* MgSe (space group P42/mnm), +1.12% shear strain between [001] and [110]: DFT-PBEsol lowest zone-center optical phonon frequency (negative if imaginary) 22.41 cm-1, average lattice thermal conductivity at 300 K 6.086 W/m·K, κ_lat ⊥ c at 300 K 5.509 W/m·K, κph ∥ c at 300 K 7.241 W/m·K, Tr(κL)/3 at 300 K with zero isotopic mass variance 6.272 W/m·K
* RbBiTe2 (space group #166): B1WC computed minimum direct energy gap 1.908 eV
* WC-type ruthenium monoboride, +1% biaxial strain in the (10-10) plane: DFT-r2SCAN cell volume per atom 10.2 Å³ per atom
* Co2Pt2NiAl (space group #99): DFT-PBEsol bulk modulus B 224 GPa
* barium orthostannate (space group #55): DFT-PBEsol effective mass of electrons 0.38 m₀
* iron tetranitride (space group #2): DFT-PBEsol cell volume per atom 7.2 Å³ per atom
* Pd3In (space group #221), -0.75% biaxial strain in the (111) plane: DFT-PBEsol lowest zone-center optical phonon frequency (negative if imaginary) 126.7 cm-1
* AgAl6 (space group #12): DFT-HSE06 lowest zone-center optical phonon frequency (negative if imaginary) 74.41 cm-1
* ordered Nb0.5Ta1.5Ru (space group #38): DFT-r2SCAN Ru–neighbour distance averaged over the 8 closest atoms 2.761 Å
* Na2AgPO4 (space group #121): DFT-PBEsol E_form -1.85 eV per atom
* ZrMn4Cu (space group #216): DFT-r2SCAN cell volume per atom 12.7 Å³ per atom
* Ti2NiPtGe2 (space group #115): PET-OMAD-S (machine-learned potential) cell volume per atom 16.0 Å³ per atom
* ScRu2GeP (space group #107): DFT-PBEsol cell volume per atom 15.5 Å³ per atom
* ScRhPtSn (space group I-4m2): DFT-PBEsol E_form -0.91 eV per atom
* FeCoSi4 (space group #97): WC (remark: doubtful: it includes the strain energy of another functional's geometry) E_form -0.39 eV per atom
* cesium tellurate (space group #139): MACE-MPA-0 (machine-learned potential) GH 20.79 GPa, polycrystalline Young's modulus (Hill) 51.13 GPa, c11 114.3 GPa, c12 22.41 GPa, c13 9.19 GPa, c33 31.07 GPa